DFT results

- Ni43Au14Al2 [P-3]: r2SCAN meta-GGA heat of formation 0.02 eV/atom
- Rb4Cd2WO2F10(121) surface [Pm]: r²SCAN+rVV10 surface energy γ 0.31 J/m^2
- K2MoTeF12 [P1]: HSE06 hybrid DFT theoretical smallest valence-to-conduction band separation at the same k-point 3.04 eV
- rubidium tellurate [C2/m]: HSE06 hybrid DFT theoretical Eg 4.66 eV
- LaRh2Al3 [P6/mmm]: r2SCAN meta-GGA spin polarization P of the electric current (P < 0 for minority spin) 8 %, smallest principal value of the plasma frequency tensor 3.44 eV, largest principal plasma frequency 5.81 eV, ρλ 14.5 10⁻¹⁶ Ω m², resistivity × electron MFP, best axis 9.5 10⁻¹⁶ Ω m², resistivity × electron MFP, worst axis 19.6 10⁻¹⁶ Ω m²
- Ni5Cu10C2 [P3m1]: r2SCAN meta-GGA surface energy weighted by Wulff facet area fractions 0.67 J/m^2, relative area of the most exposed facet family in the Wulff construction 77 %, flatness of the Wulff polyhedron 6.43, elongation ratio of the Wulff shape 1, sphericity of the equilibrium crystal shape 0.54, formation energy E_f of 5 nm NPs 0.187 eV/atom
- Mg2CoNiIr2 [Ama2]: r2SCAN meta-GGA calculated density 10.52 g cm⁻³, energy above the convex hull of competing phases 19 meV/atom, cohesive energy (E_coh) 4.78 eV/atom, total density of states (TDOS) at EF 0.52 per eV per atom
- Ti2Ir2PtZn [C2/m]: r2SCAN meta-GGA V/N 14.6 Å3/atom
- ScSnSbO6 [P42nm], (100) surface: r2SCAN meta-GGA surface energy γ 1.42 J/m^2
- NaPb6GdTh8Cl48 [P-3]: r²SCAN+rVV10 V/N 30.7 Å3/atom
- ThPt3Be2 [P6/mmm], neutral Pt-site vacancy: r2SCAN meta-GGA change in total supercell magnetisation on introducing a vacancy -0.29 Bohr magnetons
- LaTa2O5N [Pnma]: HSE06 hybrid DFT theoretical smallest valence-to-conduction band separation at the same k-point 3.37 eV, calculated density 8.42 g cm⁻³, energy above the convex hull of competing phases 46 meV/atom
- tantalum pentoxide(100) surface [Fm-3m]: r2SCAN meta-GGA DFT-r2SCAN H2O adsorption energy -0.95 eV
- Ca2BeAs2 [Ibam]: r²SCAN+rVV10 V/N 21.6 Å3/atom
- K2Nb4Mo2O17(0001) surface [P-3m1], slab: large: the study of adsorption in HSE06+D4 (starting from r²SCAN's structures) ΔE_ads(OH) at the HSE06-D4 level 2.51 eV
- Zr2Cu2GeSi [P21/m]: r2SCAN meta-GGA magnetic moment per atom 0.00 μB/atom
- W2MoZn3Al6 [P21/m]: r²SCAN+rVV10 V/N 14.5 Å3/atom
- rhodium vanadate [Cmcm]: r2SCAN meta-GGA K0 107 GPa
- Sc6Pd16Ge7(331) surface [Fm-3m]: r2SCAN meta-GGA surface energy γ 1.43 J/m^2
- GeTa4S8 [P63/mmc]: r²SCAN+rVV10 K0 68 GPa
- Zr4O5N2(102) surface [Amm2]: r2SCAN meta-GGA surface energy γ 1.09 J/m^2
- Ba2AuBi(111) surface [Fm-3m]: the study of adsorption in HSE06 (starting from r²SCAN+rVV10's structures) adsorption energy E_ads of O at the HSE06 level 0.56 eV, adsorption energy E_ads of S at the HSE06 level -1.66 eV, oxygen adsorption energy minus sulfur adsorption energy with the HSE06 hybrid functional 2.22 eV
- KAlPaN3 [Cmcm]: r2SCAN meta-GGA V/N 17.7 Å3/atom
- silicon disulfide [P42/nmc]: r²SCAN+rVV10 heat of formation -0.70 eV/atom [observed: SiS2 (Ibam): formation enthalpy -250.6 kJ/mol (298 K)]